With r2SCAN+U, we obtain for Sr2NiTiO6 (Fm-3m) a formation energy per atom of -2.60 eV per atom.
With r²SCAN, we obtain for BiCd2O6P (Cmc2_1) a volume per atom of 13.4 Å3/atom.